InAl2Se3 (C2/m) was studied in rVV10, where its cell volume per atom equals 27.4 Å^3/atom.
Ge4SSeTe2 (R-3m) was studied in r²SCAN+rVV10, where its cell volume per atom equals 23.3 Å^3/atom.